crystal	space group	case	method	calculated band gap Eg [eV]
Al₃Cu₂Ni₂	#107	+1.2% biaxial strain in the (001) plane	rev-vdW-DF2	0.00
Pb₃P₂Se₆	#147	+2% uniaxial strain along [1-100], other dimensions held	SCAN0	2.10